First-principles data

Task: estimate the r2SCAN on HSE06 geometries result for Y substituting for Al adjacent to Zr substituting for Al in wurtzite AlN (charge 0, spin 1/2, about Cs symmetry, nucleus: Y with 5 N at 2.16 to 2.93 Å, part of the defect, 3.15 Å from the atom with the most spin).
Answer: net spin on the atom (in its Voronoi cell) 0.101 electrons

Task: estimate the PBEsol on HSE06 geometries result for S substituting for O adjacent to interstitial O in α-quartz SiO₂ (space group P3₂21) (charge -1, spin 1/2, about C1 symmetry, nucleus: Si with 4 O at 1.59 to 1.64 Å, 2.89 Å from the atom with the most spin) (remark: this charge is never the stable one).
Answer: net spin on the atom (in its Voronoi cell) -0.001 electrons

Q: What does DD-PBE0 on HSE06 geometries give for Cr substituting for Si in 3C-SiC (space group F4̄3m) (3C polytype, charge +1, spin 1/2, about D2d symmetry, nucleus: Si with 4 C at 1.88 to 1.90 Å, 3.1 Å from the atom with the most spin, mean of 8 alike)?
A: The net spin on the atom (in its Voronoi cell) is 0.009 electrons.

Task: estimate the HSE result for Lu substituting for Hf adjacent to Lu substituting for Hf in monoclinic HfO₂ (space group P2₁/c) (charge -1, spin 1/2, about C1 symmetry, nucleus: Hf with 7 O at 2.05 to 2.21 Å, 2.1 Å from the atom with the most spin) (remark: this charge is never the stable one).
Answer: net spin on the atom (in its Voronoi cell) -0.015 electrons, net s spin on the atom (in its PAW sphere) -0.001 electrons, net p spin on the atom (in its PAW sphere) -0.001 electrons and net d spin on the atom (in its PAW sphere) -0.016 electrons

Task: estimate the DD-PBE0 on HSE06 geometries result for Sn on Hf's site in HfSiO4 (space group I41/amd) (charge +1, spin 1/2, about C1 symmetry, nucleus: Hf with 8 O at 2.05 to 2.28 Å, 2.12 Å from the atom with the most spin).
Answer: net spin on the atom (in its Voronoi cell) -0.013 electrons

Task: estimate the DD-PBE0 on HSE06 geometries result for Al on Zr's site next to Si on Hf's site in HfZrO4 (space group Pc) (polar orthorhombic phase, Hf and Zr in alternate (001) planes, charge 0, spin 1/2, about C1 symmetry, nucleus: Hf with 7 O at 2.09 to 2.25 Å, 3.66 Å from the atom with the most spin) (remark: a lower, rearranged state exists).
Answer: net spin on the atom (in its Voronoi cell) -0.001 electrons

Task: estimate the HSE result for Nb substituting for Sn adjacent to a Sn vacancy defect in rutile SnO₂ (space group P4₂/mnm) (charge -2, spin 1/2, about C1 symmetry, nucleus: Sn with 6 O at 2.04 to 2.08 Å, 3.98 Å from the atom with the most spin).
Answer: net spin on the atom (in its Voronoi cell) 0.000 electrons and net p spin on the atom (in its PAW sphere) -0.001 electrons

Task: estimate the DD-PBE0 on HSE06 geometries result for Mg on Ga's site next to Zn on Ga's site in zinc-blende GaP (space group F-43m) (charge -1, spin 1/2, about Cs symmetry, nucleus: P with 4 Ga at 2.35 to 2.37 Å, 3.73 Å from the atom with the most spin, mean of 2 alike) (remark: probably depends on the cell's size).
Answer: net spin on the atom (in its Voronoi cell) 0.028 electrons

Task: estimate the DD-PBE0 on HSE06 geometries result for Ni substituting for Si in zincblende Si₀.₅Ge₀.₅ (an ordered alloy, charge +1, spin 1/2, about C3v symmetry, nucleus: Si with 4 Ge at 2.39 to 2.41 Å, 3.94 Å from the atom with the most spin, mean of 3 alike) (remark: sensitive to the k-mesh).
Answer: net spin on the atom (in its Voronoi cell) 0.032 electrons

Task: estimate the HSE result for F on O's site next to N on O's site in MgO (space group Fm-3m) (charge +1, spin 1/2, about C2 symmetry, nucleus: Mg with 4 O at 2.02 to 2.10 Å, 1 N at 2.10 Å and 1 F at 2.25 Å, 2.1 Å from the atom with the most spin, mean of 2 alike).
Answer: net spin on the atom (in its Voronoi cell) 0.000 electrons, net s spin on the atom (in its PAW sphere) -0.001 electrons and net p spin on the atom (in its PAW sphere) -0.001 electrons

Task: estimate the DD-PBE0 on HSE06 geometries result for an Al substitutional adjacent to an Au substitutional in diamond cubic Si (charge 0, spin 1, about C3v symmetry, nucleus: Si with 4 Si at 2.34 to 2.36 Å, 3.91 Å from the atom with the most spin, mean of 6 alike) (remark: the ground state is unsure).
Answer: net spin on the atom (in its Voronoi cell) 0.036 electrons

Task: estimate the PBEsol on HSE06 geometries result for W substituting for Ge in rutile GeO₂ (charge +1, spin 1/2, about D2h symmetry, nucleus: W with 6 O at 1.92 to 1.94 Å, part of the defect and with the most spin).
Answer: net spin on the atom (in its Voronoi cell) 0.685 electrons

Task: estimate the r2SCAN on HSE06 geometries result for Hf substituting for Si adjacent to a N vacancy defect in beta-Si₃N₄ (charge 0, spin 1/2, on the N site with 3 Si at a mean 1.73 Å, about Cs symmetry, nucleus: Si with 3 N at 1.72 to 1.79 Å, 2.66 Å from the atom with the most spin).
Answer: net spin on the atom (in its Voronoi cell) 0.199 electrons

Task: estimate the PBEsol on HSE06 geometries result for the In–vacancy pair in diamond-cubic Ge (at the measured lattice, charge -2, spin 1/2, about C2h symmetry, nucleus: Ge with 4 Ge at 2.45 to 2.48 Å, 4.16 Å from the atom with the most spin, mean of 4 alike) (remark: probably depends on the cell's size; sensitive to the k-mesh).
Answer: net spin on the atom (in its Voronoi cell) 0.010 electrons

Q: What does PBEsol on HSE06 geometries give for N on As's site next to Se on As's site in zinc-blende GaAs (space group F-43m) (charge 0, spin 1/2, about Cs symmetry, nucleus: Ga with 4 As at 2.45 to 2.47 Å, 7.61 Å from the atom with the most spin, mean of 2 alike) (remark: this charge is never the stable one; the cell is far too small for this state)?
A: The net spin on the atom (in its Voronoi cell) is 0.015 electrons.

Task: estimate the PBEsol on HSE06 geometries result for W substituting for Zr in monoclinic ZrO₂ (space group P2₁/c) (charge 0, spin 1, about C1 symmetry, nucleus: W with 7 O at 2.02 to 2.20 Å, part of the defect and with the most spin).
Answer: net spin on the atom (in its Voronoi cell) 1.345 electrons

Task: estimate the HSE result for Al substituting for La adjacent to N substituting for O in A-La₂O₃ (charge 0, spin 1/2, on the O site with 6 La at a mean 2.73 Å, about Cs symmetry, nucleus: La with 6 O at 2.36 to 2.85 Å and 1 N at 2.75 Å, 2.75 Å from the atom with the most spin, mean of 2 alike) (remark: this charge is never the stable one).
Answer: net spin on the atom (in its Voronoi cell) -0.003 electrons and net d spin on the atom (in its PAW sphere) -0.002 electrons

Q: What does r2SCAN on HSE06 geometries give for Ni substituting for Al in sapphire (Al₂O₃) (charge -2, spin 1/2, about C1 symmetry, nucleus: Al with 6 O at 1.81 to 2.07 Å, 2.76 Å from the atom with the most spin)?
A: The net spin on the atom (in its Voronoi cell) is 0.000 electrons.

Q: What does r2SCAN on HSE06 geometries give for Zr substituting for Y in cubic Y₂O₃ (charge 0, spin 1/2, on the Y site with 6 O at a mean 2.28 Å, about C3 symmetry, nucleus: Y with 6 O at 2.24 to 2.34 Å, 3.81 Å from the atom with the most spin, mean of 3 alike)?
A: The net spin on the atom (in its Voronoi cell) is 0.052 electrons.

Q: What does r2SCAN on HSE06 geometries give for Mg on C's site next to O on C's site in C (space group Fd-3m) (charge 0, spin 1, about Cs symmetry, nucleus: C with 3 C at 1.48 to 1.51 Å and 1 Mg at 1.83 Å, 3.23 Å from the atom with the most spin, mean of 2 alike) (remark: the ground state is unsure)?
A: The net spin on the atom (in its Voronoi cell) is 0.120 electrons.

Q: What does HSE give for Ag substituting for Ga in β-Ga₂O₃ (space group C2/m) (charge +1, spin 1/2, on the Ga site with 6 O at a mean 2.00 Å, about C1 symmetry, nucleus: Ag with 6 O at 1.98 to 2.22 Å, part of the defect, 2.15 Å from the atom with the most spin)?
A: The net spin on the atom (in its Voronoi cell) is 0.304 electrons, the net s spin on the atom (in its PAW sphere) is -0.005 electrons, the net p spin on the atom (in its PAW sphere) is -0.006 electrons and the net d spin on the atom (in its PAW sphere) is 0.325 electrons.

Q: What does HSE give for Ca substituting for Ga adjacent to Sn substituting for Ga in wurtzite GaN (space group P6₃mc) (charge +1, spin 1/2, about C1 symmetry, nucleus: Ga with 4 N at 1.93 to 1.95 Å, 4.65 Å from the atom with the most spin)?
A: The net spin on the atom (in its Voronoi cell) is 0.004 electrons, the net p spin on the atom (in its PAW sphere) is 0.004 electrons and the net d spin on the atom (in its PAW sphere) is 0.002 electrons.

Q: What does r2SCAN on HSE06 geometries give for Al on Ti's site next to interstitial H in rutile TiO2 (space group P42/mnm) (charge -1, spin 1/2, about C1 symmetry, nucleus: Ti with 6 O at 1.97 to 2.04 Å, with the most spin)?
A: The net spin on the atom (in its Voronoi cell) is 0.495 electrons.